Simulation summary

Mn24BrF47 [P1] by r²SCAN+U -> cell volume per atom 13.1 Å^3/atom
LaPtGa2 [Cmcm], neutral Va_Ga center, Ga-rich by r²SCAN -> formation energy 1.65 eV
Sr2Ca2P3 [C2/m] by HSE -> calculated smallest valence-to-conduction band separation at the same k-point 1.63 eV
Ba2AlSe4 [P21/c] by r²SCAN+rVV10 -> calculated energy gap 1.31 eV